When Cd<sub>4</sub>Ba<sub>9</sub>Sb<sub>8</sub>Te (space group Pbam) is calculated with r2SCAN+rVV10, the shear modulus is 19 GPa and the Young's modulus is 48 GPa.
When BiNa<sub>2</sub>SbSe<sub>4</sub> (space group Cm) is calculated with r²SCAN, the density is 5.38 g/cm³, the energy above competing phases is 15 meV/atom and the cohesive energy is 2.93 eV/atom.
When LiNbRhIn (space group F-43m) (carriers: holes) is calculated with full matrix elements in PBEsol, on HSE06's bands, the hole mobility from full matrix elements is 410 cm²/(V s).
We ran r²SCAN on PbRh<sub>3</sub>Ge<sub>2</sub> (space group P6/mmm) and found that its density is 10.42 g/cm³, its energy above competing phases is 52 meV/atom, its cohesive energy is 4.87 eV/atom and its states at Fermi level is 0.33 per eV per atom.
We ran PBEsol on CuLiAs (space group F-43m) and found that its density is 5.44 g/cm³ and its states at Fermi level is 0.39 per eV per atom.
We ran r2SCAN+D4 on GaBr (space group Cmcm) and found that its volume is 27 Å³ per atom.
When K<sub>3</sub>C<sub>4</sub>S (space group R-3m) is calculated with PBEsol, the energy of formation is -0.4 eV per atom.
We ran HSE06 on As2Se3 (space group C2/m) and found that its theoretical band gap is 1.1 eV. In the lab, As2Se3 (amorphous) shows an optical gap of 1.8 eV (bulk glass).
We ran r2SCAN+rVV10 on a (111) slab of NiCoSc<sub>2</sub> (space group Fm-3m) and found that its work function is 3.4 eV.
When La3CoO (space group Pnma) is calculated with r²SCAN, the volume is 23 Å³ per atom.
We ran r²SCAN on Ni<sub>2</sub>CoHf<sub>2</sub>MgSb<sub>3</sub> (space group P3m1) and found that its net moment is 0.0 μB per atom.
We ran r²SCAN on SnCoLa (space group P4/nmm) and found that its density is 7.05 g/cm³, its energy above competing phases is 97 meV/atom, its cohesive energy is 4.49 eV/atom and its states at Fermi level is 0.43 per eV per atom.
When Tl2SiTe3 (space group Pnma) is calculated with r2SCAN+rVV10, the net moment is 0.0 μB per atom.
When Hf<sub>3</sub>GeO<sub>8</sub> (space group P-43m) is calculated with r²SCAN, the bulk modulus is 248 GPa.
When Ba<sub>4</sub>O<sub>3</sub> (space group R-3m) is calculated with r2SCAN+rVV10, the net moment is 0.0 μB per atom.
When LaBeSbO5 (space group C2/c) is calculated with r2SCAN, harmonic, the lowest optical phonon at Γ (negative if imaginary) by r2SCAN is -45 cm⁻¹, the highest phonon at Γ without the LO shift by r2SCAN is 866 cm⁻¹, the lowest phonon among the waves that double the cell (negative if imaginary) by r2SCAN is -50 cm⁻¹, the most imaginary phonon (negative, or 0 if there is none) by r2SCAN is -50 cm⁻¹ and the top of the phonon spectrum by r2SCAN is 896 cm⁻¹.
We ran AMSET without the carriers' screening of phonons (r2SCAN's bands fitted to HSE06's, with spin-orbit coupling) on Tl2InGaTe4 (space group P4/nbm) and found that its share of polar phonons in the pure crystal's scattering of electrons at 600 K is 97 %, its ratio of the best axis's peak power factor with electrons at 600 K by AMSET to the worst axis's at that doping is 1.6, its peak power factor with electrons at 600 K by AMSET along the best axis is 24.5 μW/(cm K²), its conductivity with 10¹⁹ electrons per cm³ at 600 K by AMSET is 33 S/cm and its mobility with 10¹⁹ electrons per cm³ at 600 K by AMSET is 21 cm²/(V s).
When HfSc<sub>4</sub>N<sub>5</sub> (space group I4/m) is calculated with PBEsol, the net moment is 0.0 μB per atom.
We ran r2SCAN+rVV10 on SmErO3 (space group Pnma) and found that its largest acousto-optic figure of merit for longitudinal sound is 0.84 10⁻¹⁵ s³/kg, its largest Brillouin figure n⁷p²/ρv is 41.3 10⁻⁹ m² s/kg, its change of the mean refractive index with pressure is 1.16 10⁻³ per GPa and its largest stress-optic coefficient is 4.90 per TPa.
When Re<sub>2</sub>Tb (space group P6<sub>3</sub>/mmc) is calculated with r²SCAN, the density is 15.81 g/cm³, the energy above competing phases is -175 meV/atom and the states at Fermi level is 0.73 per eV per atom.
We ran r2SCAN+rVV10 on Rb3As9P2 (space group Pbcn) and found that its energy of formation is -0.3 eV per atom.
We ran r²SCAN on the (001) surface of L10 NiCu (space group P4/mmm) and found that its surface energy is 2.1 J/m².
We ran r2SCAN+U on MoVCaSrO<sub>6</sub> (space group P2<sub>1</sub>) and found that its bulk modulus is 172 GPa.
We ran PBEsol on Cr3TcB8 (space group Pm) and found that its bulk modulus is 307 GPa.